DFT results

## Y3Ir2Pd (Cmmm)
r²SCAN results
average DOS within approximately ±0.4 eV of the Fermi level: 0.428 states/eV per atom

## Mn5Si3-type Zr₅Si₃ (P6₃/mcm), Ru atom occupying a Zr lattice site (8-fold site), dopant: Ru, 5%
GGA-PBEsol results
average DOS within approximately ±0.4 eV of the Fermi level: 0.591 states/eV per atom

## Fe4GaAl3 (Pmmm), Zn substituting for Fe (next to 6 Al and 2 Ga), 25% Zn
BEEF-vdW results
average DOS within approximately ±0.4 eV of the Fermi level: 0.842 states/eV per atom
total magnetic moment per cell: 0.000 μB
maximum spin magnetic moment on a single atom: 0.000 μB

## A15 V₃Pd, Ir atom occupying a vanadium lattice site, 1/24 substitution
r²SCAN results
average DOS within approximately ±0.4 eV of the Fermi level: 1.210 states/eV per atom

## Ta₁₂AgIr₁₄ (Fmm2)
HSE results
average DOS within approximately ±0.4 eV of the Fermi level: 0.520 states/eV per atom

## NbWSe3Te (P3m1), neutral Te vacancy (site 2 of 2), 48-atom cell
r²SCAN+rVV10 results
remark: doubtful: the cells may differ in a second way, such as a distortion that only some of them made, so their differences needn't come from the stated change
average DOS within approximately ±0.4 eV of the Fermi level: 0.410 states/eV per atom

## Sc₂Ag₃ (I4/mmm), Cu atom occupying an Ag lattice site (next to 9 Ag and 5 Sc), 1/15 substitution
vdW-DF-C09 results
average DOS within approximately ±0.4 eV of the Fermi level: 0.709 states/eV per atom

## RhCoPd₂As₂ (P-4m2), Zn atom occupying a Pd lattice site, 1/8 substitution
GGA-PBEsol results
average DOS within approximately ±0.4 eV of the Fermi level: 0.397 states/eV per atom

## Ba₅Au₂Ga (I4/mcm), neutral missing Ba atom (8-fold site), 32-atom supercell
r²SCAN results
average DOS within approximately ±0.4 eV of the Fermi level: 0.957 states/eV per atom

## Hf₃Cu (P4/mmm), Mo atom occupying a Hf lattice site (13-fold site), 1/24 substitution
WC results
average DOS within approximately ±0.4 eV of the Fermi level: 0.930 states/eV per atom

## NaIn₃ (Pm-3m), neutral missing In atom, 32-atom supercell
r²SCAN+D3(BJ)-ATM results
average DOS within approximately ±0.4 eV of the Fermi level: 0.371 states/eV per atom

## ZrIrSn (P-62c), Pt atom occupying an Ir lattice site (10-fold site), 1/12 substitution
vdW-DF-cx results
average DOS within approximately ±0.4 eV of the Fermi level: 0.372 states/eV per atom

## InAl₂NAs₂ (Cm), S atom occupying a N lattice site, 1/6 substitution
HSE results
average DOS within approximately ±0.4 eV of the Fermi level: 0.083 states/eV per atom

## 1T-NbS₂ (P-3m1)
LDA+SOC results
average DOS within approximately ±0.4 eV of the Fermi level: 0.533 states/eV per atom

## Ti2GaC MAX phase (P63/mmc), Si substituting for C, 12.5% Si
optB88-vdW results
average DOS within approximately ±0.4 eV of the Fermi level: 0.450 states/eV per atom

## Ge (R-3m)
r²SCAN results
remark: doubtful: the k-mesh, or the interpolation on it, may be too coarse
average DOS within approximately ±0.4 eV of the Fermi level: 0.536 states/eV per atom